* amorphous SiO2/Ge7Sn interface: DFT-r2SCAN (remark: a learned potential made the glass; this method failed its lab check) dielectric layer mass density 2.308 g/cm^3, insulator ε∞ 2.179